First-principles data

We ran rMS-RPBEl on PdRa₂O₃(001) surface (space group Immm) (20.2 Å film) and found that its valence band maximum below the vacuum level is 1.77 eV.
When a freestanding sheet of Sn₃HfS₄Se₄ (space group Cm) (2 layers) is calculated with r2SCAN+D3(BJ), the valence band maximum below the vacuum level is 6.52 eV.
When the (110) surface of Pb3Sn2S3Se2 (space group I4mm) (5.9 Å film) is calculated with hybrid DFT (HSE06), the valence band maximum below the vacuum level is 4.68 eV.
When GaNa₄I₅(100) surface (space group C2/m) (6.6 Å film) is calculated with hybrid DFT (HSE06), the valence band maximum below the vacuum level is 5.53 eV.
We ran HISS on TlCdCsCl₆(112̄0) surface (space group P312) (13.6 Å film) and found that its valence band maximum below the vacuum level is 8.75 eV.
When the (001) surface of BiBO₃ (bismuth orthoborate) (space group P2₁/c) (7.9 Å film) is calculated with PBEsol+D3(BJ), the valence band maximum below the vacuum level is 5.83 eV.
When the (010) surface of Sr2HfPbO6 (space group P21/c) (11.8 Å film) is calculated with TASK, the valence band maximum below the vacuum level is 6.07 eV.
We ran DFT (LDA) on the (100) surface of In3PAs2 (space group Imm2) (4.3 Å film) and found that its valence band maximum below the vacuum level is 5.33 eV.
We ran DFT (r2SCAN) on ScSbTe(100) surface (space group I4/mmm) (4.1 Å film) and found that its valence band maximum below the vacuum level is 5.09 eV.
We ran r2SCAN+SOC on the (110) surface of RbUAuSe3 (space group Cmcm) (7.9 Å film) and found that its valence band maximum below the vacuum level is 4.61 eV.
We ran HSEsol on IrNaRb₂Cl₆(112̄0) surface (space group P3̄m1) (10.5 Å film) and found that its valence band maximum below the vacuum level is 6.34 eV.
We ran r2SCAN+D3(BJ) on a freestanding sheet of TlLiCl₄ (space group C2/m) (3 layers) and found that its valence band maximum below the vacuum level is 8.38 eV.
When OsLiF₆(101̄0) surface (space group R3̄) (4.6 Å film) is calculated with WC, the valence band maximum below the vacuum level is 7.28 eV.
When a freestanding sheet of Re₂SSeTe₂ (space group P1̄) (3 layers) is calculated with DFT (r2SCAN), the valence band maximum below the vacuum level is 5.05 eV.
When CdNa₂SiSe₄(100) surface (space group I4̄) (16.7 Å film) is calculated with hybrid DFT (HSE06), the valence band maximum below the vacuum level is 6.24 eV.
We ran OFR2 on CrYLaN₄(100) surface (space group P2₁/m) (10.5 Å film) and found that its valence band maximum below the vacuum level is 5.06 eV.